{"compound": "4H-SiC", "system": "point defect Sc_C, Wyckoff 2b site, 4-fold coordinated by Si, mean neighbour distance 1.88 Å", "method": "DD-RSH-CAM", "distance from the Sc atom to its nearest neighbour, C (charge +1) [Å]": 2.17, "displacement of the Sc atom from the lattice site (charge +1) [Å]": 1.49, "distance from the Sc atom to its nearest neighbour, C (charge 0) [Å]": 2.20, "displacement of the Sc atom from the lattice site (charge 0) [Å]": 1.46, "distance from the Sc atom to its nearest neighbour, C (charge -1) [Å]": 2.28, "displacement of the Sc atom from the lattice site (charge -1) [Å]": 1.39}